Computed values

Al$_3$NAsSb (space group Cm), $\mathrm{V_{Al}}^{0}$ center (site 1 of 6), simulation box of 36 atoms
functional: PBEsol
largest shift of a host atom: 0.440 Å

Zr4C3P (space group R-3m), neutral Zr vacancy (3-fold site), 32-atom cell
functional: r2SCAN
largest shift of a host atom: 0.135 Å

In3GaN2As2 (space group Amm2), neutral In vacancy (site 1 of 2), 32-atom cell
functional: r2SCAN
largest shift of a host atom: 0.553 Å

ZnNi$_4$Ca$_2$P$_3$ (space group P$\bar{4}$m2), $\mathrm{C_{i}}^{0}$ center, simulation box of 30 atoms
functional: r2SCAN
largest shift of a host atom: 0.682 Å

strontium iron niobate (space group P2$_1$/c), $\mathrm{V_{O}}^{0}$ center (site 3 of 3), simulation box of 40 atoms
functional: r2SCAN
remark: not the ground state
largest shift of a host atom: 0.241 Å

ScMnFe2C (space group P4/mmm), neutral H interstitial, 40-atom cell
functional: PBEsol
largest shift of a host atom: 0.107 Å

SnGe5Se3Te3 (space group Cm), neutral Sn interstitial, 36-atom cell
functional: r2SCAN
largest shift of a host atom: 3.448 Å

Zn$_3$Be$_2$SSe$_4$ (space group I$\bar{4}$m2), $\mathrm{Be_{i}}^{0}$ center, simulation box of 50 atoms
functional: HSE06
largest shift of a host atom: 0.979 Å

Al3BN2P2 (space group P3m1), neutral H interstitial, 32-atom cell
functional: r2SCAN
largest shift of a host atom: 0.145 Å

TlRbC$_2$O$_6$ (space group R$\bar{3}$), $\mathrm{H_{i}}^{0}$ center, simulation box of 30 atoms
functional: HSE06
largest shift of a host atom: 0.626 Å

Y4AuAg3 (space group P4/mmm), neutral Au interstitial, 32-atom cell
functional: r2SCAN
largest shift of a host atom: 1.241 Å

NiFeAs (space group P31m), $\mathrm{H_{i}}^{0}$ center, simulation box of 27 atoms
functional: r2SCAN
remark: not the ground state
largest shift of a host atom: 0.441 Å

SnPt$_3$SeS$_7$ (space group Cm), $\mathrm{F_{i}}^{0}$ center, simulation box of 24 atoms
functional: r²SCAN+D3(BJ)
largest shift of a host atom: 0.996 Å

Ge$_7$C (space group P$\bar{4}$3m), $\mathrm{V_{Ge}}^{0}$ center (next to 1 C), simulation box of 32 atoms
functional: r2SCAN
largest shift of a host atom: 0.375 Å

TaHfC$_2$ (space group R$\bar{3}$m), $\mathrm{H_{i}}^{0}$ center, simulation box of 28 atoms
functional: r2SCAN
largest shift of a host atom: 0.125 Å

NiCo$_6$Ir (space group P$\bar{6}$m2), $\mathrm{O_{i}}^{0}$ center, simulation box of 24 atoms
functional: PBEsol
largest shift of a host atom: 0.299 Å

Hf2InN (space group P63/mmc), neutral C interstitial, 32-atom cell
functional: r2SCAN
largest shift of a host atom: 2.222 Å

PdCu4 (space group C2/m), neutral B interstitial, 30-atom cell
functional: r2SCAN
largest shift of a host atom: 0.131 Å

Ga$_4$IrRu$_2$Sr (space group R$\bar{3}$m), $\mathrm{Sr_{i}}^{0}$ center, simulation box of 32 atoms
functional: r2SCAN
largest shift of a host atom: 0.404 Å

cesium octahydridotriborate (space group Cmcm), $\mathrm{V_{Cs}}^{0}$ center, simulation box of 72 atoms
functional: HSE06
largest shift of a host atom: 0.631 Å

MoI3 (space group Pmmn), neutral Mo interstitial, 32-atom cell
functional: r²SCAN+rVV10
largest shift of a host atom: 0.924 Å

Hf3CrAl2C2 (space group P3m1), neutral N interstitial, 32-atom cell
functional: r2SCAN
largest shift of a host atom: 0.148 Å

Pd$_9$V$_2$Y (space group P4/mmm), neutral vanadium antisite on the Pd site (site 3 of 4), simulation box of 24 atoms
functional: PBEsol
largest shift of a host atom: 0.055 Å

Ta$_5$Zr$_3$C$_8$ (space group Cm), $\mathrm{O_{i}}^{0}$ center, simulation box of 48 atoms
functional: r2SCAN
largest shift of a host atom: 0.272 Å